Computed values

rhombohedral Ga<sub>13</sub>CN in R3m, No. 160 by DFT-PBEsol (remark: doubtful: the cell and its end members may not have kept one structure) → energy of mixing from Ga13C2 and Ga13N2 in the R-3m structure -10.91 meV/atom